Simulation summary

Calculations on Pb2AlZr5 (I4/mcm, No. 140) with MACE-MPA-0 (machine-learned potential) (remark: without LO-TO splitting) yield a highest optical phonon frequency at Γ of 294 cm^-1.
Calculations on the (110) surface of TiIrCuAl (F-43m) (8.5 Å film) with vdW-DF-cx yield a DOS within ~0.2 eV of E_F of 0.725 states/eV per atom.
With r²SCAN, we obtain for Co2TiSi (Fm-3m, No. 225) a volume of 11.7 Å³/atom.
With GAM, we obtain for BiLa4As2Te (P-1, No. 2) a theoretical E_g of 0.00 eV.
Calculations on a substitutional vanadium impurity at the Zn site in monoclinic zinc molybdenum oxide (site fraction 1/4) with BEEF-vdW (remark: doubtful: it includes the strain energy of another functional's geometry) yield a substitution energy of -1.40 eV.
Calculations on the (010) face of Hf2Y2N3 (C2/m, No. 12) (film thickness 8.4 Å) with r²SCAN yield an avg. NN distance r_NN of 2.173 Å, a film thickness measured between the outermost atomic centers of 6.896 Å and a shortest interatomic distance of 2.053 Å.
With BEEF-vdW, we obtain for a neutral La interstitial in Bi2PdLa (C2/m, No. 12) (pure-element reservoirs, 32-atom supercell) (remark: doubtful: it includes the strain energy of another functional's geometry) an E_f of 1.27 eV.
With optB88-vdW, we obtain for a substitutional In impurity at the Au site in AuPtCa2 (P4/mmm, No. 123) (site fraction 1/8) (remark: doubtful: it includes the strain energy of another functional's geometry) a substitution energy of 1.02 eV.